Simulation summary

Within LDA on r2SCAN+rVV10 geometries, a wurtzite Al0.67Sc0.33N (0001) film on a Pt(111) bottom contact and under a Pd(111) top contact, electrodes shorted (8 cation planes thick, ordered alloy with zigzag chains of the rarer cation, fcc Pt and fcc Pd strained to fit the film, abrupt single-domain model) (remark: not checked against measurements) is found to have an up-minus-down polarization difference in n-type SBH, averaged over both electrodes of -0.26 eV and a ΔE (P_up state minus P_down state) of 0.07 J/m2. Within optB88-vdW on rev-vdW-DF2 geometries, an ordered monolayer of the phosphonic acid C8H19O3P (R-PO(OH)2 → RPO3* + H2, R = octyl) on bare NiAl(110) (remark: not checked against measurements; a small difference, which magnifies errors; at one density or more, the molecules pull a cation off the surface, and may etch it) is found to have a reaction energy per additional molecule as coverage goes from 3.46 to 4.33 nm⁻² (negative if favourable) of -0.4 eV. Within r2SCAN molecular dynamics, the recoil ejection of F from the surface of initially bare Al(110), then modified (added F: 1.1 per nm²) (kick along the outward normal to the F atom, which has 1 F-Al bond to the surface and is outermost, 0.90 nm² cell at 0 K, one trajectory after a recoil of 6.581 eV) (remark: the fragment may still share charge with the slab where its flight was stopped) is found to have a backward pull on the F atom 6.87 fs into the trajectory of 3.39 eV/Å, a backward pull on the F atom 14.92 fs into the trajectory of 2.61 eV/Å, a backward pull on the F atom 22.86 fs into the trajectory of 1.83 eV/Å, a backward pull on the F atom 34.17 fs into the trajectory of 2.05 eV/Å, a backward pull on the F atom 47.46 fs into the trajectory of 0.57 eV/Å and a backward pull on the F atom 59.46 fs into the trajectory of 0.43 eV/Å. Within PBEsol at r2SCAN's lattice, the silicon–oxygen complex (Si_{Ga}–O_{As}) in zinc-blende AsGa (F-43m, #216) (charge 0, Cs symmetry, local vibrational mode: the 2nd highest of 4, an asymmetric As-Si-As stretch) is found to have a harmonic wavenumber for a supercell of 64 lattice sites with single-k-point sampling of 399 cm^-1. A C atom (in C6H14O2Ti; bonded to 3 H and C; 3.6 Å above the adsorbate-free surface's top heavy atom; one of 2 alike) of the adsorbed product of the step O-H* + O-Ti(OiPr)3* → (O)2Ti(OiPr)2* + iPrOH (earlier: Ti(OiPr)4 binds at O-H and loses OiPr as iPrOH) on OH-terminated m-HfO2(-111) (terminal OH: 2.3 nm⁻², bridging OH: 2.3 nm⁻²) (at a coverage of 0.76/nm²) was studied in r2SCAN ΔSCF on r2SCAN+rVV10 geometries (remark: its lab check passed, but had no case like this; the product may have lower forms), where its binding energy E_b of the carbon 1s level with respect to the vacuum level of the surface without adsorbates (calibrated to one measured line) equals 290.00 eV. Within r2SCAN with half a core hole, an O atom (neighbours Ga at 1.87 Å (which has 4 O), Ga at 1.87 Å (4 O), Ga at 1.92 Å (4 O)) in amorphous Ga-Zn oxide (Ga:Zn = 5:1) (defect-free, quenched sample 8, 1 eV broadening, energy scale calibrated to ZnO's measured peak) (remark: such values missed their lab check; a learned potential made the glass) is found to have an onset energy of the oxygen K-edge NEXAFS spectrum at the 0.25 Mb level of 533.78 eV, a normalized first moment of the O K-edge XAS spectrum over 528–548 eV of 539.05 eV and a photon energy at the only peak of the oxygen K-edge X-ray absorption spectrum of 536.5 eV. Within r2SCAN+rVV10//rev-vdW-DF2, CH4 on Co/Si-terminated CoSi(100) with 6.8 preadsorbed CH3 per nm² (supercell area of 1.17 nm²) (remark: the same calculation in rev-vdW-DF2 missed its lab check on clean surfaces; the slab's lower magnetic state isn't used) is found to have an adsorption energy E_ads (negative = bound) of -0.21 eV and a shift in adsorption energy vs. the clean surface (positive if weaker) of 0.09 eV. One impact of a neutral 25 eV Kr atom on Si0.5Ge0.5(100)-(2×1):Cl surface with one Cl bonded to each dimer atom (θ = 0°, impact point 0.1 Å from the uppermost Si atom, impact parameter 0.64 Å to an Cl at +1.9 Å and 0.10 Å to an Si at 0 Å relative to the top, T_s = 0 K) was studied in r2SCAN+rVV10 on r2SCAN geometries (remark: not checked against measurements; one trajectory, not a mean), where its net energy change of the relaxed slab plus any departed species at rest, relative to the pristine slab and the free projectile equals 5.18 eV. Within optB86b-vdW on r2SCAN geometries, a silver atom occupying a silicon lattice site (Ag_{Si}) in Ni3Si (Pm-3m, #221) (Δμ_i ≤ 0 and vacancy E_f ≥ 0 as the only bounds on the rich limits, no limits from other compounds) (remark: not checked against measurements) is found to have an Ag impurity formation energy in the Ni-rich limit, referenced to bulk Ag of 1.44 eV and an Ag impurity formation energy in the Si-rich limit, referenced to bulk Ag of 3.24 eV. zincblende Al0.75Sc0.25N containing substitutional Hf (4.17 at.%, cation basis) and C (4.17 at.%, anion basis) (fully relaxed Al34Sc12Hf2C2N46 supercell, one special quasi-random structure) was studied in r2SCAN+rVV10, where its effective coordination number of N equals 3.8, its mean bond length at N sites equals 1.946 angstrom, its effective coordination number of C equals 4.0 and its mean bond length at C sites equals 1.990 angstrom. CNH(ads) → CN(ads) + H(ads) on Al/Cu-terminated η2-CuAl(001) in the b < c < a axis setting was studied in optB88-vdW//rev-vdW-DF2 (remark: not checked against measurements), where its reaction energy relative to isolated adsorbed species, without coadsorbate interactions equals -0.72 eV. an As vacancy near the heterointerface of In0.5Ga0.5P grown pseudomorphically on GaAs(001) (4.9 Å deep in GaAs, measured from interface 1, 4-fold coordinated by Ga) was studied in DFT-r2SCAN (remark: one site in one model; the defect moves or rebonds away from this site; not converged with the cell's size; the same calculation in HSE06 missed its lab check), where its U_eff (q = -1) equals 0.30 eV and its U_eff (q = -2) equals -0.24 eV. Within transition-state theory on r2SCAN+rVV10, a single In adatom on F-terminated Si(111) (one F per surface Si atom) (remark: this method missed its lab check on barriers; may depend on the cell and k-mesh; an idealized termination; only a scale, as the barrier is under 3 kT) is found to have a hopping rate per path in the easiest direction at 250 °C of 9e+10 s⁻¹ and a hopping rate per path in the easiest direction at 400 °C of 1.6e+11 s⁻¹. Within PBEsol on rescaled r2SCAN geometries, a free-standing 2.29 nm thick (100) film of ZrN (Fm-3m) (10 atomic layers) (remark: this method missed its lab check on elements' work functions) is found to have a WF of 2.35 eV. the aqueous [Ir(C3H4N2)(OH)(H2O)4]²⁺ ion (octahedral, singlet, ligand bound by 1 ring N, protonated at ring N; ligand, in any protonation state: imidazole) was studied in ωB97M-V/SMD//B3LYP-D4 with no outer waters, where its Ir–ligand Wiberg bond order (ring N donor) equals 0.54, its WBI of the Ir–O(hydroxide) bond equals 0.58, its min. Ir–O(aqua) Wiberg bond order (WBO) equals 0.28 and its largest Ir–water Wiberg bond order equals 0.38. Within detailed balance with unit sticking on rev-vdW-DF2, CH3C(CH2)OH(ads) on Pt(111) (remark: this method missed its lab check on binding energies) is found to have a log10(k_d/s⁻¹) for desorption at 200 °C of 2.3, a log10(k_d/s⁻¹) for desorption at 300 °C of 5.0 and a log10(k_d/s⁻¹) for desorption at 400 °C of 6.9. the gas-phase ion-pair formation e⁻ + Co(NH2)(cod) → Co(cod)⁺ + NH2⁻ + e⁻ (cod: 1,5-cyclooctadiene) was studied in B2GP-PLYP-D3(BJ)//ωB97X-D3(BJ) (remark: not checked against measurements; spin-contaminated), where its thermochemical onset at 0 K equals 7.23 eV. Br/1H-WS2 (one Br atom, free-standing monolayer, one top-side V_S) was studied in rev-vdW-DF2 on r2SCAN+rVV10 geometries (remark: barely checked against measurements), where its deepest-site energy referenced to an adatom on the defect-free sheet equals -1.50 eV. Cd on Ga's site next to P on N's site in wurtzite GaN (P63mc) (in its lowest form at each charge) was studied in DFT-HSE06 (remark: the pair may not be bound; its two charges lie on unlike sites or axes; not checked against measurements), where its ε(0/-1) − E_VBM at ΔV/V = -1.5% (hydrostatic) equals 1.368 eV, its ε(0/-1) − E_VBM at ΔV/V = +1.5% (hydrostatic) equals 1.319 eV, its (0/-1) charge transition level above the VBM at -2% biaxial strain in the (001) plane equals 1.520 eV, its (0/-1) charge transition level above the VBM at +2% biaxial strain in the (001) plane equals 1.064 eV, its CTL (0/-1) from the valence band edge at -1% strain, [100] uniaxial loading, most favourable orientation equals 1.366 eV and its CTL (0/-1) from the valence band edge at +1% strain, [100] uniaxial loading, most favourable orientation equals 1.336 eV. Within HSE06 on r2SCAN+rVV10 geometries, La-doped m-HfO2 (P21/c), 6.25 cat% La, with 1.56% compensating O vacancies (Hf30La2O63 SQS supercell, one configuration, matched to the polar phase's (111) plane at -3% biaxial strain, own lowest-energy orientation) (remark: not checked against measurements) is found to have a ΔE relative to the polar Pca2_1 film of -0.2 meV per formula unit. Within rev-vdW-DF2, the reaction Ti(CH3)2Cp2* → Ti(CH3)2(Cp)* + (Cp)* on Si-terminated C54-TiSi2(111) precovered with 2.8 (Cp) per nm² (supercell area of 1.82 nm²) is found to have a breaking Ti-C bond distance at the TS of 3.30 angstrom, a ν_imag of the transition state (magnitude, slab frozen) of 21 cm^-1, a net Bader charge on the adsorbate in the activated complex of -0.18 e and a zero-point energy contribution to the forward activation barrier of -0.06 eV. Within DFT-PBEsol, the band of the Si-O stretch of OH bonded to Si (mixed with the motion of the slab's own bonds; bend of OH bonded to Si; 7 modes per cell) at the reacting site after the step O-H* + MoO2Cl2 → O-MoO2Cl* + HCl on (0001)-oriented SiC (4H polytype) with one OH bonded to each uppermost silicon atom (1.0 nm² surface cell) (remark: not checked against measurements; an idealized termination; the product may have lower forms) is found to have an IR intensity per cell with the field normal to the surface of 61 km/mol. Within LAK with a full core hole on r2SCAN geometries, an O atom (neighbours Zn at 1.99 Å (which has 4 O), In at 2.10 Å (6 O), In at 2.23 Å (6 O), In at 2.28 Å (5 O)) in amorphous In-Zn-O with In:Zn = 1:1 (quenched sample no. 5, free of defects, convolved with a 1 eV broadening function, energies calibrated on the observed peak of ZnO) (remark: not checked against measurements; a learned potential made the glass) is found to have an oxygen K-edge photoabsorption cross section at peak 1 of 2 of 1.13 Mb and a cross section at the 2nd of 2 maxima in the O K-edge NEXAFS of 0.76 Mb. The band of the O-H stretch of weakly hydrogen-bonded OH bonded to Si (one mode per cell) at the reacting site before the step O-H* + SiMe3(NMe2) → O-SiMe3* + HNMe2 on α-quartz SiO2(10-10) with 7.6 vicinal silanols per nm² (1.3 nm² surface cell) was studied in rev-vdW-DF2, where its average interatomic distance in the bonds that stretch equals 0.984 angstrom. Within LAK on r2SCAN geometries, an O atom (bonded to 3 In; 3.63 Å from the defect) at an O vacancy with one H 2.1 Å away (charge -1; as H on metal; the missing O was bonded to 3 In and 1 Zn; the metals nearest to the vacant site are In at 1.6 Å, In at 1.8 Å, Zn at 2.4 Å, In at 2.8 Å and In at 3.5 Å) in a-In–Ga–Zn–O with cation ratio In:Ga:Zn = 10:1:1 (remark: such values missed their lab check; a learned potential made the glass; it may ionize in a larger cell; metals trap two of the electrons, and in HSE06 such forms are almost never as stable as charge +1) is found to have a C_Q(¹⁷O) of -4.58 MHz. S_{i} diffusion in Ru (P63/mmc, #194) was studied in PBEsol on rescaled r2SCAN geometries (remark: not checked against measurements; the small cell strains the interstitial, raising its energy; the small cell strains the saddle, raising its energy), where its migration energy E_m within the (001) plane excluding ZPE equals 0.97 eV and its diffusion barrier in the (001) plane with r2SCAN zero-point correction equals 0.96 eV. Within HISS, In_As near the HfO2/InAs(001) interface with In termination of the InAs (1.1 Å into the InAs from interface 2, the lower cation-terminated (001) face of InAs against HfO2, at a site bonded to 4 In) (remark: one site in one model; one charge is only metastable; the same calculation in HSE06 missed its lab check) is found to have an ε(0/-1) − E_VBM, InAs of 0.73 eV and an ε(-1/-2) − E_VBM, InAs of 0.87 eV. Within ωB97M-V/SMD//B3LYP-D4, the third intermediate in the aqueous cleavage of the Si-O bond of Si(OSiH3)F2-OSiH3 (a cluster model of SiO2) by acid hydrolysis with H3O⁺ (1 further explicit water, etchant at 1 mol/L, associative path; at this point: adduct) is found to have a Si–O(leaving group) Wiberg bond index of 0.73, a q_IAO(central Si) of 2.03 e and a leaving-oxygen IAO charge of -1.02 e. Within RPBE on r2SCAN geometries, Fe impurity in Si2Zr (Cmcm, #63) (Δμ_i ≤ 0 and vacancy E_f ≥ 0 as the only bounds on the rich limits, no limits from other compounds) (remark: the same calculation in r2SCAN missed its lab check; may not be converged with the cell's size; this route is in doubt) is found to have an equilibrium activation energy Q for diffusion via Zr vacancies in the Zr-rich limit, measured from its lowest-energy site of 9.59 eV and an activation energy for Zr-vacancy-mediated diffusion at equilibrium under Si-rich conditions, referenced to the most stable site of 6.27 eV. the aqueous cleavage of the Ge-Ge bond of GeH2-Ge on an edge of a ten-atom cage cut from germanium and capped with H, as on a (100) face (a cluster model of germanium) by water (competing direct path, no adduct formed, not the lowest path found, 3 extra explicit waters, pure water) was studied in ωB97M-V/C-PCM//B3LYP-D4 (remark: this method missed its lab check; rough, as a constrained structure stands in for a saddle; ωB97M-V's barriers for Ge and SiGe are far above those from measured etch rates), where its Gibbs free energy of activation ΔG‡ at 25 °C for the greatest climb from the reactants or any previously reached minimum equals 175.0 kJ mol⁻¹. a Ge dangling bond back-bonded to three Ge atoms near the GeO2/Ge(001) interface (0.9 Å into the Ge from interface 1, total charge 0, reaction: among the atoms of Ge• + NH3, a step that breaks Ge-Ge and N-H and forms Ge-H and Ge-N) was studied in RPBE (remark: one path at one site in one model; may include a change elsewhere in the stack; not checked against measurements), where its energy of the initial state with respect to the neutral dangling bond plus free NH3 equals 0.19 eV. Within RPBE on rescaled r2SCAN geometries, Al3Ni2 (P-3m1, #164) (remark: not checked against measurements) is found to have a bulk Sharvin conductance per unit area in the [2-1-10] direction at 300 K of 0.576 ×10¹⁵ S/m².